intermetallic CoNi3Be4 (Im-3m)
functional: DFT (r2SCAN)
K0: 205 GPa

CsDyBi2Se5 (cesium dysprosium bismuth selenide) (Pnma)
functional: r²SCAN+rVV10
K0: 33 GPa

intermetallic Cu4Ga3 (R3m)
functional: DFT (r2SCAN)
K0: 118 GPa

intermetallic Pt2CuSn2 (P-3m1)
functional: r²SCAN+rVV10
K0: 138 GPa

K2Te2 (Pbam)
functional: r²SCAN+rVV10
K0: 18 GPa

Li2Sr5Ca10Si4S18 (R-3m)
functional: r²SCAN+rVV10
K0: 59 GPa

Pb4MgSeS4 (P3m1)
functional: r²SCAN+rVV10
K0: 49 GPa

BaAgTeF (P4/nmm)
functional: DFT (r2SCAN)
K0: 46 GPa